Simulation summary

According to hybrid DFT (HSE06), a Si dangling bond (backed by three Si, a centre of the Pb family) with added O near the interface of SiO$_2$ on Si$_{0.75}$Ge$_{0.25}$(110) strained to the silicon lattice (in the Si$_{0.75}$Ge$_{0.25}$, 0.8 Å away from interface 2) (remark: one site in one model; shallow levels aren't counted; a lower structure may be missing; the passivant also bonds to other atoms; the defect moves or rebonds away from this site) has a most stable defect charge state with the Fermi energy at the valence-band maximum of Si$_{0.75}$Ge$_{0.25}$ of 1 e and a stable charge state for the Fermi level at the Si$_{0.75}$Ge$_{0.25}$ conduction band minimum of 0.00 e.